At the r2SCAN level, t-ZrO2 shows an energy difference ΔE with respect to the fluorite structure of -28.70 meV atom⁻¹.
According to LDA, anatase HfO2 (I41/amd) (remark: doubtful: it includes the strain energy of another functional's geometry) has an energy difference ΔE with respect to the fluorite structure of 11.63 meV atom⁻¹.